Simulation summary

| crystal | symmetry | system | theory | remark | result |
|---|---|---|---|---|---|
| NaHgAuS2 | Pccm | gold-197 Mössbauer spectra | r2SCAN+rVV10 | - | electric quadrupole splitting at the gold nucleus -6.50 mm/s; gold electric field gradient (Vzz) -61.3 ×10²¹ V/m²; EFG asymmetry (Au) 0.06 |
| CsAuSe4 | Cmcm | gold-197 Mössbauer spectra | r2SCAN+rVV10 | - | electric quadrupole splitting at the gold nucleus 4.05 mm/s; gold electric field gradient (Vzz) 38.2 ×10²¹ V/m²; EFG asymmetry (Au) 0.00 |
| YVO3 | P21/c | - | r2SCAN+U | - | yttrium electric field gradient (Vzz) -7.16 ×10²¹ V/m²; EFG asymmetry (Y) 0.22 |
| tetragonal Ca4Bi2O(001)/cubic Si(111) interface | - | - | r2SCAN+rVV10 with HSE06 band edges | this method missed its lab check | valence band step from Si to Ca4Bi2O 0.39 eV; conduction band step from Si to Ca4Bi2O 0.12 eV |
| Fr2MnCl6 | Fm-3m | - | r2SCAN + SOC | - | anisotropy constant K 0.0041 MJ/m³; magnetocrystalline anisotropy (MCA) 0.0070 meV per magnetic atom |
| K2LiVO4 | C2/m | at 300 K | r2SCAN meta-GGA | - | lattice thermal conductivity along the a axis within a single 100 nm grain 1.4 W m⁻¹ K⁻¹; κL along c in a single 100 nm grain 1.1 W m⁻¹ K⁻¹ |
| SrMg2N2 | P-3m1 | Fe on Mg's site, in the growth that favours it most | r2SCAN with HSE06 band edges | - | formation energy (charge +4, Fermi level at VBM) -1.32 eV; formation energy (charge +3, Fermi level at VBM) -1.13 eV; formation energy (charge +2, Fermi level at VBM) -0.90 eV; formation energy (charge +1, Fermi level at VBM) -0.47 eV |
| Cs2N2F | C2/m | - | r2SCAN+rVV10 | - | volume 25.2 A^3/atom |